{"formula": "AlO₇ScSi₂", "sg": "No. 5", "xc": "PBE", "electron effective mass m* [m₀]": 1.96}
{"formula": "AuCu₆", "sg": "No. 166", "xc": "EAM (force field)", "c44 [GPa]": 27.05, "isotropic Poisson ratio (VRH)": 0.404, "longitudinal wave velocity of the polycrystalline aggregate [km/s]": 3.844, "v_t (polycrystal) [km/s]": 1.540, "Debye temperature derived from elastic moduli [K]": 221.9}
{"formula": "HfO₆SiSn", "sg": "No. 3", "case": "+1% equibiaxial strain in (001)", "xc": "PBE", "strain energy E_s [meV per atom]": 0.966, "direction-averaged in-plane stress σ_ip (positive for tension) [GPa]": 0.880}
{"formula": "ordered InP₀.₅Sb₀.₅", "sg": "No. 115", "xc": "HSE06", "theoretical lowest direct bandgap [eV]": 0.538}
{"formula": "C₂SiTi", "sg": "No. 6", "case": "Pm-type order, 67% pairs of dissimilar atoms", "xc": "PBE0", "remark": "doubtful: it includes the strain energy of another functional's geometry", "energy difference ΔE with respect to the R3m ordered configuration [meV per atom]": 39.76}
{"formula": "ordered Sn₀.₂₅Si₀.₇₅O₂", "sg": "No. 5", "xc": "SevenNet-0 (machine-learned potential)", "cell volume per atom [A^3/atom]": 16.5}
{"formula": "MgCuSn", "sg": "F-43m", "xc": "PBE+D3(BJ)", "bulk elastic modulus [GPa]": 67}
{"formula": "FeO₆Pb₂Ta", "sg": "No. 123", "case": "+1.6% equibiaxial strain in (001)", "xc": "PBEsol", "remark": "not the ground state", "unit-cell edge length a [Å]": 4.006, "cell length c [Å]": 7.871, "volumetric mass density [g/cm³]": 9.823, "mean nearest-neighbour (NN) spacing [Å]": 2.113, "shortest bond length from Pb to its first coordination sphere [Å]": 2.629, "longest Pb bond length in the first coordination shell [Å]": 3.000}
{"formula": "Se₈TaW₃", "sg": "No. 25", "xc": "PBEsol", "remark": "doubtful", "DOS within ~0.4 eV of E_F [states/eV per atom]": 0.258}
{"formula": "beta-InSe", "case": "+1% equibiaxial strain in (0001)", "xc": "PBE+D3(BJ)", "(0001) out-of-plane strain [%]": -0.689}
{"formula": "HfS₆Sr", "case": "isolated sheet", "xc": "PBEsol", "remark": "doubtful", "vacuum work function [eV]": 6.00}
{"formula": "Ge₇Hf₄Mn₄", "sg": "No. 139", "xc": "PBE", "cell volume per atom [A^3/atom]": 15.7}
{"formula": "Nb₂O₆SrTa", "sg": "No. 38", "xc": "r2SCAN", "remark": "doubtful", "DOS within ~0.2 eV of E_F [states/eV per atom]": 0.268}
{"formula": "HfSSe", "sg": "P3m1", "xc": "rSCAN", "remark": "doubtful: it includes the strain energy of another functional's geometry", "ΔE_f [eV/atom]": -1.68}
{"formula": "Al₂NiTi", "sg": "No. 225", "xc": "PET-OMat-S (machine-learned potential)", "ΔE_f [eV/atom]": -0.33}
{"formula": "AgAl", "sg": "No. 166", "xc": "WC", "remark": "doubtful", "Fermi-surface average of v_F [10⁵ m/s]": 9.191}